DFT results

Compound  Case  Theory  Remark  ¹⁷O quadrupolar coupling constant C_Q [MHz]  Quadrupolar asymmetry
a-InGaZnO$_{4}$ (cooling rate 3 K/ps)  O atom (bonded to 1 In, 1 Ga and 2 Zn; 3.50 Å from the defect) at interstitial H (charge +1; as a hydroxyl; nearest metals Zn at 2.4 Å, Zn at 2.5 Å, In at 2.6 Å, In at 2.8 Å and Ga at 3.3 Å)  r2SCAN  such values missed their lab check; a learned potential made the glass  2.68  0.15